Computed values

At the DFT (r2SCAN) level, HgGa₂PbCl₄ [No. 12] shows a m_e* of 0.41 m_0.
According to hybrid DFT (HSE06), SrZrO₂S [No. 99] has a m_e* of 0.51 m_0.
At the DFT-PBEsol level, KNa₄Br₅ [No. 166] shows a m_e* of 0.32 m_0.
According to PBEsol+D3(BJ), MgCdO2 [C2/c] has a m_e* of 0.24 m_0.
According to HISS, KNa₂BiBr₆ [No. 146] has a m_e* of 1.24 m_0.
At the DFT-PBEsol level, YHfTaO₆ [No. 102] shows a m_e* of 1.56 m_0.
At the DFT (r2SCAN) level, CsSnP [No. 160] (remark: doubtful) shows a m_e* of 0.32 m_0.
According to DFT-PBEsol, Ba₂AgP [No. 166] has a m_e* of 0.28 m_0.
At the DFT-PBEsol level, Mg₂Si₂PAs₃ [No. 5] shows a m_e* of 0.34 m_0.
At the r²SCAN+SOC level, Rb3K2AgBi2 [R-3m] (remark: doubtful: the gap is so narrow that the bands may be inverted) shows a m_e* of 0.13 m_0.
According to DFT (r2SCAN), CsRbAg₂S₂ [No. 99] has a m_e* of 0.25 m_0.
At the DFT (r2SCAN) level, Tl₂AlH₅ [No. 123] shows a m_e* of 0.26 m_0.
According to revTPSS, Ba₂FeH₆ [No. 225] (remark: doubtful) has a m_e* of 2.08 m_0.
At the DFT-PBEsol level, Mg₆S₅Se [No. 164] shows a m_e* of 0.33 m_0.
At the hybrid DFT (HSE06) level, Rb₂As₂Cl₃F₅ [No. 1] (remark: doubtful) shows a m_e* of 2.00 m_0.
According to DFT-PBEsol, RbNaMgO2 [C2/c] has a m_e* of 0.34 m_0.